{"compound": "the gas-phase dissociative ionization e⁻ + HfCp2 → HfCp + Cp⁺ + 2 e⁻", "method": "ωB97M-V//ωB97X-D3(BJ)", "remark": "not checked against measurements; a ground state's spin is unsure", "thermodynamic threshold (T = 0 K) [eV]": 12.83}
{"compound": "the gas-phase dissociative ionization e⁻ + GeF4(thf) → GeF4 + THF⁺ + 2 e⁻", "system": "thf: tetrahydrofuran", "method": "PBE0-D3(BJ)//ωB97X-D3(BJ)", "remark": "not checked against measurements", "thermodynamic threshold (T = 0 K) [eV]": 9.60}
{"compound": "the gas-phase dissociative ionization e⁻ + AlH(SiMe3) → AlH⁺ + SiMe3 + 2 e⁻", "method": "B2GP-PLYP-D3(BJ)//ωB97X-D3(BJ)", "remark": "not checked against measurements", "thermodynamic threshold (T = 0 K) [eV]": 9.64}
{"compound": "the gas-phase dissociative ionization e⁻ + NbF2 → NbF⁺ + F + 2 e⁻", "method": "r2SCAN-D4//ωB97X-D3(BJ)", "remark": "not checked against measurements", "thermodynamic threshold (T = 0 K) [eV]": 13.98}
{"compound": "gas-phase electron-impact dissociative ionization e + RuBr₃ → RuBr₂⁺ + Br + 2e", "method": "CCSD(T)//ωB97X-D3(BJ)", "remark": "not checked against measurements; a ground state's spin is unsure", "thermodynamic threshold (T = 0 K) [eV]": 11.29}
{"compound": "gas-phase dissociative electron attachment e⁻ + nPrNH2 → C2H5 + CH2NH2⁻", "system": "parent molecule: propylamine", "method": "B2GP-PLYP-D3(BJ)//ωB97X-D3(BJ)", "remark": "not checked against measurements", "thermodynamic threshold (T = 0 K) [eV]": 3.94}
{"compound": "gas-phase electron-impact dissociative ionization e + RuCl₂Br → RuCl₂⁺ + Br + 2e", "method": "B2GP-PLYP-D3(BJ)//ωB97X-D3(BJ)", "remark": "not checked against measurements", "thermodynamic threshold (T = 0 K) [eV]": 11.65}
{"compound": "reaction YCl₂I(g) + e⁻ → YCl₂(g) + I⁻(g)", "method": "CCSD(T)//ωB97X-D3(BJ)", "remark": "not checked against measurements", "thermodynamic threshold (T = 0 K) [eV]": 0.88}